Simulation summary

According to LAK on r²SCAN geometries, silicon (space group Fd-3m) substitutionally doped with vanadium to 7.7×10²⁰ atoms/cm³ (1.56 atomic percent) (neutral dopants on a regular lattice, r2SCAN cell of the dopant-free crystal, SOC off) (remark: not checked against measurements) has a calculated mean energy of the majority-spin V d level in the gap above the valence band edge of 0.070 eV, a calculated E_min(V d, majority spin, gap) − E_VBM of 0.01 eV, a calculated top of the majority-spin V d level in the gap above the valence band edge of 0.15 eV, a filling of the majority-spin V d level in the gap of 51 % and a percentage of the majority-spin V d level in the gap residing on V of 86 %.